Simulation summary

Rh₂HfSn (#139) was studied in DFT-r2SCAN, where its single-crystal elastic constant C11 equals 257 GPa, its single-crystal elastic constant C12 equals 161 GPa, its single-crystal elastic constant C13 equals 165 GPa, its single-crystal elastic constant C33 equals 278 GPa, its single-crystal elastic constant C44 equals 78.3 GPa and its single-crystal elastic constant C66 equals 133 GPa.

Within DFT-HSE06, Cs₂KAg₂F₇ (#139) is found to have a calculated VBM–CBM gap of 0.0 eV.

La2MgNi2 (Immm) was studied in DFT-r2SCAN, where its ε_1 at 633 nm equals -3.4 and its imaginary relative permittivity (2nk) at 633 nm equals 20.

Within DFT-r2SCAN, PdPt₉Al₂ (#123) is found to have an unscreened Drude plasma frequency ħω_p of 4.31 eV, a lowest bare plasma energy over all polarisations of 3.67 eV, an energy of the lowest-lying plasmon of 21.62 eV, a −ε′/ε″ (633 nm) of 0.34, a solar absorptivity of the opaque material of 31 % and a daylight transmittance of a 10 nm film of 18 %.

Within r²SCAN+rVV10, Zr₄TiTe₈ (#12) is found to have a magnetic moment of 0.0 Bohr magnetons per atom.

Cs₂HgTl₂Te₂ (#12) was studied in r²SCAN+rVV10, where its volume per atom equals 42 A^3/atom.

Within DFT-r2SCAN, Nb2Ru5GaB2 (P4/mbm) is found to have an abs(C_Q) for Ga of 12.2 MHz, a highest pure quadrupole resonance frequency of gallium of 6.11 MHz, a principal component of the electric field gradient at the boron site of 0.21 ×10²¹ V/m², an asymmetry parameter of the electric field gradient at B of 0.21, an abs(C_Q) for B of 0.208 MHz and a highest pure quadrupole resonance frequency of boron of 0.105 MHz.

Within DFT-r2SCAN, MnSnVSe3 (Cmcm) is found to have a per-atom electron population of the occupied Mn(3d) states of 5.4, a mean energy of the filled manganese 3d states measured from the Fermi level of -3.32 eV, a per-atom electron population of the occupied Sn(5s) states of 1.6, a mean energy of the filled tin 5s states measured from the Fermi level of -7.06 eV, a per-atom electron population of the occupied Sn(5p) states of 2.3 and a per-atom electron population of the occupied V(3d) states of 3.7.